First-principles data

| Formula | Case | Functional | Remark | Result |
|---|---|---|---|---|
| parallel-stacked bilayer H-MoTe2 (AbA BcB) | at 4 GPa vertical pressure, sites listed from the bottom up, capitals for anions | optB86b-vdW | not checked against measurements | electrostatic potential step (vacuum above minus below) -102.4 mV; interlayer shear mode of rigid layers 25.7 cm-1; interlayer breathing mode of rigid layers 40.7 cm-1; splitting of the top two valence bands at K 129 meV; mean electrostatic potential at the upper layer's atoms minus the lower's -96.1 mV |
| an O vacancy in amorphous InGaZnO4 (cooled at 3 K/ps) | 168-atom sample no. 4 | HSE06 | a learned potential made the glass; not checked against measurements | long-range migration barrier from the deepest site (charge +2) 2.12 eV |
| free-standing (010) slab of polar orthorhombic (Pca21) HfO2 with 6 cation layers | unpassivated surfaces, 2×1 lateral cell, c as the polar axis | HSE06 on r²SCAN+rVV10 geometries | this method missed its lab check; the k-mesh can miss a band edge | ionisation energy (from the bulk band edge, face with the higher vacuum level) 9.38 eV; ionisation energy (from the bulk band edge, face with the lower vacuum level) 9.35 eV |
| Si-I | Si–Sn defect pair (Si_i–Sn_Si), charge +1, spin 1/2, about Cs symmetry, nucleus: Si with 4 Si at 2.38 to 2.39 Å, 2.77 Å from the atom with the most spin | PBEsol on HSE06 geometries | this charge is never the stable one; the isotropic part lacks core polarization | isotropic ²⁹Si hyperfine coupling a -102 MHz; axial ²⁹Si hyperfine coupling b (A∥ = a + 2b) 0.06 MHz |
| reaction Pt(CH3)3Cp(g) + SiH3N(CH3)2(g) → PtSi(s) + CpH(g) + CH3NCH2(g) + 3/2 C2H4(g) + 3 H2(g) | - | RPBE//rev-vdW-DF2 | this method missed its lab check, putting depositions too far uphill | electronic reaction energy -0.05 eV; reaction free energy with each gas at 1 bar (200 °C) -3.22 eV; reaction free energy with each gas at 1 bar (300 °C) -3.77 eV; reaction free energy with each gas at 1 bar (400 °C) -4.33 eV |
| shorted FeCAP made of (001)-oriented Pca21 Hf0.5Zr0.5O2 and W(110) electrodes | 8 cation layers thick, ordered alloy, bcc W strained to match the film, abrupt single-domain model, polarization referenced to cubic fluorite, top interface with all outermost cations replaced by Al and 1/2 O removed per outermost cation, polarization pointing away from that interface | RPBE on r²SCAN+rVV10 geometries | not checked against measurements | shift of the top interface's electron barrier from the stoichiometric interface's 0.75 eV |
| amorphous Ga2O3 | Ga atom (bonded to 4 O; 3.84 Å from the defect) at an O vacancy (charge +2; the missing O was bonded to 3 Ga; nearest metals Ga at 2.1 Å, Ga at 2.4 Å, Ga at 3.0 Å, Ga at 3.2 Å and Ga at 3.5 Å) | r²SCAN | not checked against measurements; a learned potential made the glass; the structure isn't a minimum in HSE06; includes a lasting rearrangement of the glass; without the cell's charged background, about 0.2 eV higher per unit of positive charge; with the core hole its sign may differ | initial-state Ga 1s binding-energy shift (relative to its element's mean in the defect-free film) 0.20 eV; initial-state Ga 1s binding-energy shift (relative to the same atom without the defect) 0.30 eV |
| O vacancy with added H near the amorphous Al2O3/amorphous In3GaZn2O8 interface | 0.4 Å into the a-Al2O3 from interface 1 | TASK | one site in one model; one charge is only metastable; the passivant doesn't stay bonded at the defect; includes a wider rearrangement of the stack; its depth differs with its charge; the same calculation in HSE06 missed its lab check | transition level above valence band of amorphous In3GaZn2O8 (+3/+1) 2.23 eV |
| a-Al2O3/1L-MoS2 heterostructure | Al atom (bonded to 4 O at 1.70 to 1.81 Å; 2.0 Å into the amorphous Al2O3 from the interface) in a stack | HSE06 ΔSCF on HSE06+D3(BJ) geometries | atoms' shifts narrowly missed their lab check; one small model of the interface; the frozen core made Al's shifts 12% off in test molecules | core-level Al 2p binding-energy shift (relative to the mean line inside the amorphous Al2O3) -0.83 eV |
| lone platinum (Pt) atom on free-standing pristine monolayer h-BN, lattice stretched 2% in both in-plane directions | at its landing site | r²SCAN+rVV10 | - | Bader charge of Pt -0.09 e; Hirshfeld moment of Pt 0.00 μB; net spin moment 0 μB; shortest Pt-N distance 2.00 Å |
| tetragonal P42/nmc phase of Hf0.5Zr0.5O2 with 6.25% of the O sublattice left vacant without charge compensation | fully relaxed, single Hf16Zr16O60 SQS | r²SCAN | not checked against measurements | mean optical permittivity 5.82 |
| unsupported (101) nanosheet comprising 6 cationic layers of t-HfO2 (P42/nmc) | indexed on a 3.6 × 3.6 × 5.2 Å cell, bare, doped with 1 Al for Hf and 1 F for O per 45 Å² cell, dopants in the second cation layer | PBEsol on r²SCAN+rVV10 geometries | not checked against measurements; the doped film is only metastable | solution energy (taking up corundum and HF and giving off monoclinic HfO2 and H2O) -0.070 eV per Al; change on doping in the vacuum-level step (face near the dopants minus far face) -0.55 eV |
| free pair of neutral sodium and magnesium atoms | lowest-energy state found, zero impact parameter, as a function of c.m. collision energy | scalar-relativistic MP2 | not checked against measurements | distance of closest approach (at 1 eV) 2.325 Å; distance of closest approach (at 3 eV) 1.882 Å; distance of closest approach (at 10 eV) 1.358 Å; distance of closest approach (at 30 eV) 1.044 Å; distance of closest approach (at 100 eV) 0.789 Å; distance of closest approach (at 300 eV) 0.542 Å |
| sublimation Ga2(C5H8N3)2(Me)4(s) → Ga2(C5H8N3)2(Me)4(g) (C5H8N3 has SMILES C1CN2CC[N-]C2=N1) | ordered model of a disordered molecular solid, space group P-1, 2 formula units in the primitive cell, assumed isostructural with the aluminum analog | rev-vdW-DF2 | this method missed its lab check on differences between like compounds; this functional's sublimation energies depend on the pseudopotentials | static sublimation energy (no vibrations) 144.3 kJ/mol; sublimation enthalpy at 298 K (estimated as the static energy minus 2RT) 139.4 kJ/mol; energy to separate the crystal into unrelaxed molecules 156.1 kJ/mol; energy change of a free molecule on relaxing from its shape in the crystal -11.8 kJ/mol |
| Al(NMe2)3 adsorbed on bare Mo(110) | intact molecule, surface coverage 0.89 nm^-2 | vdW-DF2 | - | shortest bond from adsorbate Al to surface Mo 2.75 Å |
| one Al atom on free-standing monolayer 1H-MoTe2 with one Mo vacancy | - | HSE06+rVV10 on r²SCAN+rVV10 geometries | the same calculation in r2SCAN+rVV10 missed its lab check | binding energy (at its deepest site, against the free atom, positive if bound) 5.78 eV; energy relative to an adatom on the pristine sheet (at its deepest site) -4.03 eV |